| compound | symmetry | theory | result |
|---|---|---|---|
| MgW2O6 | Pmn21 | r2SCAN+U | electron DOS mass mde 2.6 mₑ; effective conduction band density of states (300 K) 1e+20 cm^-3; separation between the lowest conduction band and the next one of the same spin 0.41 eV; hole effective mass mp* 1.9 mₑ; valence-band density-of-states effective mass 2.0 mₑ; effective density of states in the valence band at 300 K 7e+19 cm^-3 |
| Ag3 Mg2 Sc2 Zn1 | P-4m2 | r2SCAN meta-GGA | formation energy per atom -0.28 eV atom⁻¹ |